DFT results

formula, space group, system, theory, remark, result
pristine W(110), -, "reaction HfCp2Me2 → Hf(C5H5)2Me* + Me* (HfCp2Me2 = bis(cyclopentadienyl)dimethylhafnium) at a full inhibitor layer of acetic acid (bound by AcOH → C2H3O2* + ½ H2; 7.4 per nm²), less one molecule per cell,, A = 1.48 nm², P = 10 Pa", transition-state theory on optB88-vdW//r2SCAN+rVV10, "not checked against measurements; from a constrained structure, not a true saddle; the inhibitors move aside, over an unknown barrier; with estimated vibrations", log10 of the rate constant from the adsorbed state in s⁻¹ at 250 °C -42.0
low-density amorphous InGaZnO4 (5.53 g/cm³), -, "Ga atom (neighbours O at 1.80, 1.81, 1.84 and 1.95 Å; nearest metal Zn at 3.06 Å; 2.32 Å from the defect) at interstitial H (charge +1; as a hydroxyl; nearest metals Ga at 2.3 Å, Zn at 2.6 Å, Zn at 2.9 Å, Zn at 3.6 Å and Zn at 3.6 Å)", r2SCAN ΔSCF, "not checked against measurements; a learned potential made the glass; includes a lasting rearrangement of the glass; without the cell's charged background, about 0.2 eV higher per unit of positive charge", core-electron binding energy shift ΔCEBE of Ga 2p from the Ga mean in the defect-free film -0.06 eV
amorphous InGaZnO_x (In/Ga/Zn molar ratio 1/3/2), -, "O atom (bonded to 1 In, 1 Ga and 1 Zn; 3.29 Å from the defect) at interstitial H (charge +1; as a hydroxyl; nearest metals Zn at 2.4 Å, Ga at 2.4 Å, In at 2.7 Å, Zn at 3.1 Å and In at 3.1 Å)", HSE06 on r2SCAN geometries, such values missed their lab check; a learned potential made the glass, NQCC C_Q for ¹⁷O 5.65 MHz
pristine Co(0001), -, "reaction Ru(EtCp)2 → C14H17Ru* + H* (by C-H scission; Ru(EtCp)2 = bis(ethylcyclopentadienyl)ruthenium) at a full inhibitor layer of acetylacetone (enol) (bound by Hacac → C5H7O2* + ½ H2; 2.7 per nm²), less one molecule per cell,, A = 1.47 nm², P = 10 Pa", transition-state theory on rev-vdW-DF2//r2SCAN+rVV10, "not checked against measurements; an unconfirmed saddle; the inhibitors move aside, over an unknown barrier; with estimated vibrations", Arrhenius activation energy of the reaction from the adsorbed state at 250 °C 0.61 eV; log10 of the rate constant from the adsorbed state in s⁻¹ at 250 °C 7.2; log10(k_rev/s⁻¹) at 250 °C 7.4; log10 of the fraction of impinging molecules that react at 250 °C -4.0
NH3 adsorbed on Mo(110) already carrying 7.1 NH adsorbates per square nanometre, -, surface cell area 1.12 nm², rev-vdW-DF2, the layer rearranges into a lower form than its reference; the search may have missed a lower arrangement of the layer, nearest surface Mo distance from adsorbate N 2.32 Å; N-H bond length of the adsorbed species 1.03 Å
otherwise bare Ge(001)-2×1 surface with a full top layer of Si atoms, -, "reaction AsH3(g) → AsH2* + H* (dissociative adsorption) at the two atoms of one dimer (bare Si and bare Si), 2.56 nm² surface cell", rev-vdW-DF2//r2SCAN+rVV10, r2SCAN+rVV10 missed its lab check on barriers, barrier height referenced to the adsorbed state 0.51 eV; ΔE‡ measured from the infinitely separated reactants -0.27 eV; reverse barrier 1.95 eV
"O-site-doped ZnO (P63mc, [I]/([I]+[O]) = 2.78%, N_I = 1.2×10²¹ cm⁻³)", -, "neutral dopants on a regular lattice, r2SCAN cell of the dopant-free crystal, SOC off", TASK on r2SCAN geometries, not checked against measurements, band velocity at the Fermi surface normalized to the undoped band's (corrected for the dopant array's band folding) 1.01; unfolded spectral weight at the Fermi level 92 %; I band character at EF 1.5 %; host band weight on the substitution site before doping (at the Fermi surface) 1.5 %
(100) surface of δ-ZnCl2, -, "ligand transfer Cl* + H(Me2amd) → Me2amd* + HCl (Me2amd = N,N'-dimethylacetamidinate), which hands Me2amd to a top Zn atom (originally bonded to 4 Cl), 1.82 nm² surface cell", RPBE//r2SCAN+rVV10, not checked against measurements, "adsorption energy before reaction (negative if bound) -0.04 eV; net reaction energy including product desorption, relative to the separated reactants, for the lowest-energy surface form found 1.02 eV"
beta-Si3N4, P63/m, "Y on Si's site, charge -1, atom: N with 2 Si at 1.65 Å and 1 Y at 2.10 Å, 2.1 Å from the defect", r2SCAN, -, N Bader charge q (ground state) -2.22 e; Δq_Bader(N) relative to the pristine bulk 0.09 e
isolated slab with 8 metal-atom layers built from bulk ferroelectric Pca21 ZrO2 in the (110) orientation, -, "c as the polar axis, uptake of 5 H2O per surface in a 37 Å² cell", one-shot HSE06 on r2SCAN+rVV10 orbitals and geometries, not checked against measurements, "relative energy (references: bulk monoclinic P21/c and free H2O, 0 K) -136.4 meV per cation; E(parent bulk) − E(monoclinic P21/c bulk) 62.4 meV per cation"
Cu, Fm-3m, dissolved Na, r2SCAN, this method missed its lab check on differences between solutes, "activation energy for vacancy-mediated diffusion at equilibrium, referenced to the most stable site 1.61 eV"
reaction Pt(MeCp)(CH3)3* + H* → Pt(MeCp)(CH3)2* + CH4* on Si-terminated PtSi(011) (axes b < a < c), -, -, optB88-vdW//rev-vdW-DF2, the same calculation in rev-vdW-DF2 missed its lab check, Ea relative to separately adsorbed reactants 1.01 eV
interstitial O in a stack of monoclinic HfO2(010) between TiN(001) electrodes with 7.5 more O per nm², -, "9.9 Å from the electrode's outer plane at interface 2, in the monoclinic HfO2, 9.4×10¹³ per cm²", HSE06, one site in one model; a lone defect's would differ; far spins add noise; only one void was searched; not checked against measurements, "ΔEf at the gate-electrode Fermi level, O2 molecules as reference -0.03 eV"
gaseous GaF2(NH2), -, name: amidodifluorogallium, binary-encounter-Bethe (BEB) theory on Hartree-Fock orbitals with an ωB97M-V threshold, not checked against measurements, total electron-impact ionization cross section at the peak 6.71 Å²; position of the maximum in the electron ionisation cross-section 106 eV
diamond cubic Si, Fd-3m, "vanadium (V, which isn't a vacancy) on Si's site, net spin 1 μB at charge 0 and 2 μB at charge -1", HSE06, the spin is unsure; such values missed their lab check, "reorganization energy in charge state 0, from the optimized geometry of charge state -1 0.04 eV; Huang–Rhys factor in charge state 0, starting from the geometry of charge state -1 1.4; effective phonon frequency ħΩ for charge state 0 in the 0/-1 configuration coordinate diagram 26 meV; reorganization energy in charge state -1, from the optimized geometry of charge state 0 0.04 eV; Huang–Rhys factor in charge state -1, starting from the geometry of charge state 0 1.4; effective phonon frequency ħΩ for charge state -1 in the 0/-1 configuration coordinate diagram 27 meV"
"lithium- and silicon-codoped wurtzite GaN, with 4.17% and 8.33% of cation sites occupied, respectively", -, "0 GPa, Ga42Si4Li2N48 quasirandom supercell, single configuration, one polar domain", r2SCAN+rVV10, not checked against measurements, elastic modulus C11 355 GPa; elastic modulus C12 130 GPa; elastic modulus C13 96 GPa; elastic modulus C33 395 GPa; elastic modulus C44 97 GPa
non-crystalline In-Ga oxide of metal composition In:Ga = 1:5, -, "Ga atom (bonded to 5 O at 1.90 to 2.03 Å), quenched structure 1, no defects", LAK on r2SCAN geometries, such values missed their lab check; a learned potential made the glass, ⁷¹Ga C_Q -21.1 MHz
reaction of adsorbed cyclo[C(C(CH)(CH2))CCHC(CH3)CHCH] with adsorbed O to adsorbed cyclo[C(C(CH)(CH2))CCHC(CH2)CHCH] and OH on Ru(10-15), -, -, RPBE//rev-vdW-DF2, -, Ea relative to separately adsorbed reactants 1.74 eV
alpha-Ti3SiC2, -, DFT-r2SCAN optimised crystal structure, HSE06 + Boltzmann transport with a constant mean free path, not checked against measurements, "orbital MR (B ⊥ I, Bλ = 100 T nm, three-axis average) 0.94 %; orbital MR (B ⊥ I, Bλ = 1000 T nm, three-axis average) 19 %; longitudinal orbital magnetoresistance Δρ/ρ at Bℓ = 100 T nm, averaged over three axes 0.30 %; longitudinal orbital magnetoresistance Δρ/ρ at Bℓ = 1000 T nm, averaged over three axes 4.7 %"
NH3* + F* → NH2* + HF* over the Al-terminated γ-TiAl (110) surface, -, -, harmonic transition-state theory on RPBE//rev-vdW-DF2, a lower minimum lies just before the saddle, "log10 of the forward rate coefficient in s⁻¹ per surface site at 200 °C, for unit coverages of the reactants -2.3; log10 of the forward rate coefficient in s⁻¹ per surface site at 300 °C, for unit coverages of the reactants 0.3; log10 of the forward rate coefficient in s⁻¹ per surface site at 400 °C, for unit coverages of the reactants 2.2"
isolated neutral He–Pt atom pair, -, "state: lowest found, ratio: interaction energy / unscreened nuclear repulsion energy", scalar-relativistic r2SCAN, "not checked against measurements; lacks spin-orbit coupling, which matters here", screening function at an interatomic distance of 0.6 Å 0.0376; screening function at an interatomic distance of 0.7 Å 0.0250; screening function at an interatomic distance of 0.8 Å 0.0166; screening function at an interatomic distance of 0.9 Å 0.0109; screening function at an interatomic distance of 1 Å 0.00694; screening function at an interatomic distance of 1.1 Å 0.00432
bixbyite In2O3, -, "ruthenium dopant on an indium site (Ru_In), charge +2, spin 3/2, on the In site with 6 O at a mean 2.18 Å, about S6 symmetry, nucleus: In with 6 O at 2.11 to 2.24 Å, 3.85 Å from the atom with the most spin, mean of 6 alike", r2SCAN on HSE06 geometries, -, ¹¹⁵In nuclear quadrupole coupling constant -133 MHz; Voronoi spin population of the atom 0.002 electrons
gaseous ScCl2(NCO)⁺, -, "doublet, cation of: dichloro(isocyanato)scandium", ωB97X-D3(BJ), -, ZPE 0.385 eV; harmonic wavenumber of the lowest-frequency vibration 25 1/cm; maximum harmonic vibrational wavenumber 1983 1/cm
a shorted capacitor of tetragonal (P4mm) PbZr0.5Ti0.5O3 (001) between SrO-ended SrRuO3(001) electrodes, -, "17 cation planes thick, ending in (Zr,Ti)O2, ordered alloy, cubic perovskite SrRuO3 strained to fit the film, abrupt single-domain model", r2SCAN+rVV10, "this method missed its lab check; sensitive to spin; a band edge is near the Fermi level in r2SCAN+rVV10, so carriers may spill into the film; includes any change in the interface's bonding", "ΔφBn on switching P from pointing toward the electrode to pointing away from it 2.06 eV; ΔφBn on switching P from pointing toward the electrode to pointing away from it, scaled to the thick-film limit 2.72 eV; effective screening length 0.143 Å"